Computed values

amorphous InGaZnO4 with a low mass density of 5.24 g cm⁻³, O atom (neighbours Ga at 1.82 Å (which has 4 O), Ga at 1.85 Å (4 O), Zn at 1.94 Å (4 O)), quenched sample no. 7, free of defects, convolved with a 1 eV broadening function, energies calibrated on the observed peak of ZnO by r2SCAN with half a core hole (remark: such values missed their lab check; a learned potential made the glass) => X-ray absorption onset E_onset at the O K edge (0.25 Mb criterion) 532.98 eV, centroid energy of the O K-edge absorption spectrum between 528 and 548 eV 539.18 eV, 1st peak energy in O K-XANES (of 2 peaks) 536.2 eV, O K-edge absorption peak energy (2nd of 2 peaks) 538.5 eV
ordered Ga₀.₇₅Al₀.₂₅P (P-43m), Bi replacing Al, atomically ordered alloy by HSE06 => highest stable charge state 2 e, lowest stable charge state 0.00 e
hydroxylated monoclinic HfO2(-111), with 2.3 terminal OH and 2.3 bridging OH per nm², band of the O-H stretch of hydrogen-bonded OH bonded to two Hf (one mode per cell) at the reacting site after the step O-H* + SiH3(NSi2H6) → O-SiH3* + disilazane, 1.3 nm² cell by r2SCAN+rVV10 (remark: such values missed their lab check in r2SCAN+rVV10; the product may have lower forms) => harmonic vibrational frequency 3231 1/cm, harmonic wavenumber after deuteration (H → D) 2356 1/cm
hexagonal BN, nearest-neighbor N_B–N_B pair, at the measured lattice, charge 0, atom: N with 3 N at 1.46 to 1.52 Å, part of the defect by r2SCAN => QTAIM atomic charge of N in the ground state -0.01 e, defect-induced change in the Bader charge on nitrogen 2.21 e
α-cristobalite SiO2(101) with 4.9 single silanols per nm², reaction O-VOCl2* + H → O-VOCl* + HCl (ligand's removal by a hydrogen atom; following O-H* + VOCl3 → O-VOCl2* + HCl; the grafted V is bonded to one O of the surface), 1.63 nm² cell by HSE06-D3(BJ)//r2SCAN+rVV10 (remark: not checked against measurements) => adsorption energy before reaction, E(adsorbed) − E(separated) -0.01 eV, reaction energy ΔE, separated reactants → separated products -1.87 eV, ΔE_rxn from the separated reactants to the adsorbed products, prior to desorption -2.21 eV, energy of desorption of the gaseous product 0.34 eV
clean Cu(100), ordered monolayer of the alcohol C18H38O (R-OH → RO* + ½ H2, R = octadecyl), grafting density 3.94 molecules/nm², 1 per simulation cell by optB88-vdW on rev-vdW-DF2 geometries (remark: not checked against measurements) => reaction energy per molecule relative to the uncoated surface and gas-phase molecules (negative = favorable) -2.54 eV
rutile TiO2, Fe_Ti, charge -1, spin 5/2, about D2h symmetry, nucleus: Ti with 6 O at 1.92 to 2.00 Å, 2.96 Å from the atom with the most spin, mean of 2 alike by HSE06 (remark: hardly checked against measurements for such a metal) => isotropic hyperfine parameter a for ⁴⁷Ti -0.50 MHz, ⁴⁷Ti anisotropic hyperfine coupling b (A∥ = a + 2b) -0.17 MHz
HF2⁻-induced Al–O cleavage of the anionic aluminum silicate cluster model [Al(OH)3-OSi(OH)3]⁻ in water, 3 extra explicit H2O, [etchant] = 1 M, incoming ligand coordinates to the metal first by ωB97M-V/SMD//B3LYP-D4 (remark: this method missed its lab check; continuum solvation is poor at so high a charge; includes the metal's uptake of water; the metal may hold too few waters; forms with a further bridge, which can be much lower, were left out) => G(product complex) − G(separated reactants) at 25 °C -15.6 kJ mol⁻¹
reactant adduct in the vapor-phase protolysis step InCl3 + PH3 → In(PH2)Cl2 + HCl, multiplicity: singlet by ωB97X-D3(BJ) => H–Cl distance (bond formed in the reaction) 4.13 Å, H-Cl MBO (bond formed on reaction) 0.00
fluorinated (-111) facet of m-ZrO2 carrying 18.0 F per square nanometre, reaction Zr(N2H4)* + N2H4(g) → Zr(N2H4)2* at a top Zr atom (originally bonded to 6 F; already out on the surface, 6.4 Å from its lattice site), on a reconstructed surface, cell area 1.33 nm² by rev-vdW-DF2//r2SCAN+rVV10 (remark: not checked against measurements; a state may be metastable; includes a rearrangement of the surface; the surface has many rebuilt forms, and lower ones may exist; the surface is metastable, as it has a lower form) => energy change on ligand uptake -1.83 eV
the reaction Si3H8* + F* → SiH3SiH2SiH2* + HF* on Si-terminated PtSi(011) (axes b < a < c) precovered with 5.1 F per nm², 1.58 nm² cell by harmonic transition-state theory on optB88-vdW//rev-vdW-DF2 (remark: the same calculation in rev-vdW-DF2 missed its lab check on clean surfaces' barriers) => 300 °C reverse rate constant per site at unit coverages, log10(k/s⁻¹) 0.4
m-ZrO2(001) with 7.5 bridging OH nm⁻², after Br substitution of 5.6 OH nm⁻², reaction OH(surface) + HBr(g) → Br(surface) + H2O(g), periodic surface cell, 1.07 nm² in area by rev-vdW-DF2//r2SCAN+rVV10 (remark: not checked against measurements) => mean energy change of the reaction on going from zero to this coverage 0.04 eV, interval-averaged reaction energy (coverage from 3.7/nm² to the current coverage) 0.12 eV
diffusion of the interstitial B along the (112)[1-10] symmetric tilt grain boundary in C11b WSi2 by r2SCAN (remark: not checked against measurements) => defect segregation energy with respect to bulk WSi2 (negative = bound) -1.86 eV
C dangling bond (backed by three Si) with added SH near the interface of Al2O3 on 4H-SiC(0001), at a depth of 1.1 Å in 4H-SiC, measured from interface 2 between its C face (000-1) and Al2O3 by HSE06 (remark: one site in one model; shallow levels aren't counted; a lower structure may be missing; the passivant also bonds to other atoms; the passivant doesn't stay bonded at the defect; the defect moves or rebonds away from this site; a nearby site is lower; a lower state of another sort isn't counted; its depth differs with its charge) => equilibrium charge state for EF = E_VBM of 4H-SiC 0.00 e, stable charge state at the CBM of 4H-SiC -2 e
reaction Al(iPr-amd)Cl2* → AlCl2* + iPr-amd* on Al/Cu-terminated θ-CuAl2(101), iPr-amd: N,N'-diisopropylacetamidinate by rev-vdW-DF2 (remark: this method puts whole depositions too far uphill) => ΔE_rxn (species adsorbed separately) 0.22 eV
reaction Ti(N(CH3)2)2Cl2* → Ti(N(CH3)2)Cl2* + N(CH3)2* on Al-terminated γ-TiAl(110) precovered with 7.3 Cl per nm², slab area 1.37 × 10⁻¹⁴ cm² per cell by rev-vdW-DF2 (remark: this method missed its lab check on clean surfaces' barriers; the layer has a lower arrangement that the search missed; the surface itself rearranges; counts from the reactant's rearranged layer; the top may be too high, as its layer is in a higher form than the reactant's; the search may have missed a lower arrangement of the layer; may include a further rebuilding of the surface; the layer is metastable; it binds differently on the clean surface) => ΔΔE_TS (covered − clean, each vs. gas phase) 1.59 eV
C-type Y2O3, Fe_Y, charge state +2, total spin 3/2, Y site with CN = 6 (avg. Y–O 2.28 Å), point group ≈ S6 by r2SCAN on HSE06 geometries => total net spin on iron atoms 2.86 electrons, total net spin on oxygen atoms 0.11 electrons, total net spin on yttrium atoms 0.03 electrons
Ni3Si (Pm-3m), Ca migration by the vacancy mechanism, on Ni's site, paired with a vacancy of Ni by PBEsol on r2SCAN geometries (remark: not checked against measurements; the host rearranges differently round the pair and the lone vacancy; in the lowest pair an atom of Si has filled the Ni vacancy and left its own site empty) => solute–vacancy binding energy (positive = attractive) 1.35 eV
otherwise clean Si(111)-2×2 with adatoms, reaction F* + H* → HF(g) (recombinative desorption) at an adatom and the nearest rest atom (Si-F and Si-H), slab model with a 1.54 nm² lateral cell by transition-state theory on HSE06-D3(BJ)//r2SCAN+rVV10 (remark: r2SCAN+rVV10 missed its lab check on barriers; the products lie above the transition state) => log10 k (k in s⁻¹) at 400 °C -7.4, log10 k (k in s⁻¹) at 600 °C -2.6, log10 k (k in s⁻¹) at 800 °C 0.4, log10 k (k in s⁻¹) at 1000 °C 2.5
amorphous In-Ga oxide (In:Ga = 1:5), Ga atom (bonded to 5 O; 3.57 Å from the defect) at an O vacancy with one H 2.8 Å away (charge -1; as H on metal; the missing O was bonded to 3 Ga; the metals nearest to the vacant site are Ga at 1.5 Å, Ga at 1.7 Å, Ga at 2.2 Å, Ga at 3.2 Å and Ga at 3.3 Å) by r2SCAN (remark: such values missed their lab check; a learned potential made the glass; metals trap two of the electrons, and in HSE06 such forms are almost never as stable as charge +1) => ⁷¹Ga quadrupolar coupling constant C_Q -21.1 MHz, quadrupole asymmetry parameter η 0.82
alpha-Al2O3 (R-3c), Rh_Al, charge -1, spin 1/2, about C1 symmetry, nucleus: O with 3 Al at 1.82 to 1.98 Å and 1 Rh at 2.07 Å, 2.07 Å from the atom with the most spin by HSE06 => ¹⁷O isotropic hyperfine coupling constant -13.5 MHz, electron–nuclear dipolar coupling constant T for ¹⁷O (A∥ = A_iso + 2T) -2.62 MHz, nuclear quadrupole coupling constant of ¹⁷O 2.62 MHz, η 0.70, ∫(ρ↑ − ρ↓) dV over the atom's Voronoi cell 0.011 electrons, net s-electron spin within the atom's projector augmented-wave sphere 0.001 electrons
interstitial Ca in amorphous La2O3, Fermi level in the centre of the gap by r2SCAN (remark: not checked against measurements; a learned potential made the glass) => thermodynamically stable charge state 2 e
Ir(111) surface with a 1/4 ML (2×2) oxygen overlayer in fcc hollow sites, O atom (bonded to W) of intact adsorbed WOCl4, adsorbed at a surface density of 0.98 × 10¹⁴ per cm² by PBEsol ΔSCF on r2SCAN+rVV10 geometries (remark: its lab check passed, but had no case like this; partly dissociated, with a bond stretched by over 18%; at best metastable, as a reacted form is lower; a bond of the surface opens) => O 1s BE (vs. EF, one-point calibration to experiment) 529.95 eV
bare Co(0001), ordered monolayer of the phosphonic acid C6H6F9O3P (R-PO(OH)2 → RPO3H* + ½ H2, R = 1H,1H,2H,2H-perfluorohexyl), 3.81 molecules per nm², 2 per cell by BEEF-vdW on rev-vdW-DF2 geometries (remark: not checked against measurements; uncertain by about 0.2 μB) => change in the ferromagnetic slab's spin magnetic moment on monolayer formation -0.1 μB per molecule